DFT results

compound  case  theory  remark  Co 2p3/2 BE shift from the substrate signal [eV]
bare Co(0001) slab  surface Co atom (bonded to 9 Co, and to 2 C and Co of the adsorbate; 0.2 Å above the adsorbate-free surface's top heavy atom; one of 2 alike) beside intact adsorbed CoCp2, surface concentration Γ = 1.19 nm⁻²  PBEsol ΔSCF on r2SCAN+rVV10 geometries  its lab check passed, but had no case like this; partly dissociated, with a bond stretched by over 18%; at best metastable, as a reacted form is lower; about the mean of a spin-split line  -0.15